First-principles data

Co4 Cu1 Mn1 Sn2 (No. 123), (001) in-plane biaxial strain of +1.5%; HISS (remark: doubtful: it relaxed to a cell whose proportions differ from the given one's by over 8%); electronic DOS in a window of about ±0.4 eV centered on the Fermi energy: 0.256 states/eV per atom; spin polarisation near the Fermi level: -21.50 %; maximum site-projected spin moment: 4.216 Bohr magnetons; strain energy per atom: 2.550 meV atom⁻¹; mean biaxial stress (tension positive): 1.693 GPa